DFT results

ordered Ga0.5Al0.5P0.5Sb0.5 (Pmc2_1) / PBEsol / arithmetic mean of the Voigt and Reuss shear moduli 36.33 GPa / Hill Young's modulus EH 92.02 GPa / ν (Hill average) 0.267 / empirically predicted hardness HV 5.485 GPa / speed of sound (longitudinal, polycrystalline) 5.174 km/s
LiTaO2 (P6_3/mmc) / PBEsol / heat of formation -2.48 eV atom⁻¹